| compound | symmetry | case | method | result |
|---|---|---|---|---|
| orthorhombic GaAlSc4N6 | #59 | 2 + 2 superlattice | PET-MAD-S 1.6+D3(BJ) (machine-learned potential) | shear modulus (Hill average) 155.9 GPa; Young's modulus (Hill average) 375.6 GPa |
| tetragonal SiC3 | #115 | - | DFT (PBEsol) | formation energy 0.40 eV per atom |